DFT results

r²SCAN+rVV10 gives BaGa$_2$Sr$_2$Zn$_2$ (R$\bar{3}$m, rhombohedral) a magnetic moment on the barium atom of 0.04 μB and a magnetic moment on the strontium atom of 0.03 μB.
r²SCAN with HSE06 band edges predicts that Ge-site Sb (Sb$_{\mathrm{Ge}}$) in As$_4$Be$_2$GeSn (I$\bar{4}$, tetragonal) has a N$_{unpaired}$ (q = +1) of 0.00 and a N$_{unpaired}$ (q = 0) of 1.
r²SCAN with HSE06 band edges predicts that an O antisite on the S site (O$_{\mathrm{S}}$) in Ruddlesden–Popper Nd$_2$O$_5$S$_2$Ti$_2$ has a N$_{unpaired}$ (q = +1) of 1 and a N$_{unpaired}$ (q = 0) of 0.00.
DD-RSH-CAM predicts that O-site N (N$_{\mathrm{O}}$) in BrCuO$_2$Sr$_2$ (R$\bar{3}$m, rhombohedral) has a trap level E$_t$ − E$_v$ (+/0) of 1.65 eV, a trap depth E$_c$ − E$_t$ (+/0) of 3.87 eV, a trap level E$_t$ − E$_v$ (0/−) of 3.38 eV and a trap depth E$_c$ − E$_t$ (0/−) of 2.14 eV.